DFT results

Formula	Space group	Case	Functional	Remark	Result	measured
monoclinic IrNb2S6	C2/m, #12	2D slab, 2 layers	vdW-DF	doubtful	work function 5.1 eV	-
In8P5As2Sb	Amm2	neutral In vacancy (site 2 of 4), 32-atom cell, from the pure elements	PET-OMat-S (machine-learned potential)	-	ΔE_f 2.1 eV	-
orthorhombic Ir7Co3Fe2	Cmmm, #65	-	optB88-vdW	-	magnetic moment per atom 0.7 Bohr magnetons per atom	-
monoclinic hafnium disilicide	C2/c, #15	Al incorporated on the Hf sublattice, 1 in 10	DFT (r2SCAN)	-	density of states within about 0.4 eV of the Fermi energy 0.259 states/eV per atom	-
rhombohedral Mo7Ti	R-3m, #166	neutral Ti vacancy, 32-atom cell	HSEsol	-	density of states within about 0.4 eV of the Fermi energy 0.515 states/eV per atom	-
orthorhombic molybdenum monoboride	Pnma, #62	-	hybrid DFT (HSE06)	-	Θ_D (elastic) 637.1 K	MoB (phase not stated): Debye temperature 553 K (calorimetric, low-temperature specific heat)
MgScSe2	R3m	P substituting for Se (site 1 of 2), 1 in 14	DFT (PBEsol)	-	substitution energy E_sub 0.6 eV	-
orthorhombic KCsS	Pnma, #62	-	DFT (PBEsol)	-	atomic volume 34 Å3/atom	-
orthorhombic plumbic oxide	Pnnm, #58	(100) facet, 12.5 Å film	hybrid DFT (HSE06)	-	electron affinity 7.7 eV	-
orthorhombic Ag2GeS2Te	Imm2, #44	(010) facet, 5.9 Å film	hybrid DFT (HSE06)	-	ionization potential 5.5 eV	-
hexagonal InAuMg	P-62m, #189	neutral In vacancy, 27-atom cell, from the pure elements	DFT (PBEsol)	-	ΔE_f 1.0 eV	-
Hf4S3Se5	Pm	Bi substituting for Se (site 2 of 5), 1 in 10	optB88-vdW	doubtful	net magnetic moment of the simulation cell (spin only) 0.095 μB; maximum site-projected spin moment 0.043 μB	-
hexagonal CaRbCO3F	P-6m2, #187	-	DFT (r2SCAN)	-	effective mass of electrons 0.57 m0	-
monoclinic ordered Sn0.6Ge0.4	Cm, #8	In incorporated on the Ge sublattice (next to 3 Ge and 1 Sn), 1 in 12	hybrid DFT (HSE06)	-	substitution energy E_sub 0.0 eV	-
monoclinic SnY4PTe2	P2/m, #10	neutral antisite Y on the Sn sublattice, 32-atom cell	r2SCAN+SOC	-	density of states within about 0.4 eV of the Fermi energy 0.406 states/eV per atom	-
cubic PtCaSi	P2_13, #198	Ga incorporated on the Si sublattice, 1 in 16	DFT-LDA	doubtful: it includes the strain energy of another functional's geometry	substitution energy E_sub 0.6 eV	-
trigonal Sn3NiIr2Sc3	P31m, #157	-	DFT (PBEsol)	-	density of states within about 0.4 eV of the Fermi energy 0.346 states/eV per atom	-
monoclinic In2Nb5	C2/m, #12	(100) facet, 9.9 Å film	r2SCAN+SOC	-	γ_surf 2.0 J/m^2	-
Sr2CoWO6	P21/c	Mo substituting for W, 1 in 4	WC	doubtful	calculated largest energy gap near the Fermi level 0.704 eV; calculated E_gap (HOMO-LUMO) 0.000 eV	-
monoclinic Pt3TiSSe7	Cm, #8	neutral Pt vacancy (site 1 of 3), 24-atom cell, from the pure elements	SevenNet-0+D3(BJ) (machine-learned potential)	-	ΔE_f 2.2 eV	-
monoclinic AlGa5P4As2	Pm, #6	-	PET-OMAD-S (machine-learned potential)	-	bulk modulus K 73 GPa	-
tetragonal ordered In0.4Al0.6N	I-4m2, #119	neutral antisite Al on the In sublattice, 50-atom cell	DFT (r2SCAN)	-	calculated largest energy gap near the Fermi level 2.004 eV; calculated E_gap (HOMO-LUMO) 2.004 eV	-
Na2HgSnSe4	I-4	(100) surface, 10.1 Å film	DFT (r2SCAN)	-	γ_surf 0.2 J/m^2	-
Al4Pt4Ba	-	(101)-oriented film, about 8 Å thick (on the ordered crystal's own axes), with In for the outermost Al	HISS+SOC	-	work function 4.4 eV	-
monoclinic In3Pd2Sr2	C2/m, #12	(001) facet, 20.9 Å film	DFT (PBEsol)	-	work function 3.7 eV	-
Ga4In2Te5Se	-	As incorporated on the Te sublattice (site 3 of 5) in a sheet, 1 in 15	DFT (PBEsol)	-	substitution energy E_sub 1.3 eV	-
orthorhombic CdZn2Ru6La6	Immm, #71	-	DFT (r2SCAN)	-	formation energy from the elements -0.3 eV atom⁻¹	-
hexagonal InHf5	P-62m, #189	(10-10) facet, 14.1 Å film	DFT (PBEsol)	-	calculated bandgap energy 0.0 eV	-
MgCd2SSe2	Immm	(100) surface, 7.8 Å film	DFT (r2SCAN)	-	ionization potential 5.3 eV	-
HfCoNiIn	F-43m	Pd substituting for Ni, 1 in 8	hybrid DFT (HSE06)	-	substitution energy E_sub -0.7 eV	-
TiPdIn	P-62m	(10-10) surface, 4.4 Å film	hybrid DFT (HSE06)	doubtful: the k-mesh, or the interpolation on it, may be too coarse	work function 4.3 eV	-
Ni2Sn3	-	(0001) film, about 11 Å thick, with Au for the outermost Ni	SOGGA	-	density of states within about 0.2 eV of the Fermi energy 0.598 states/eV per atom	-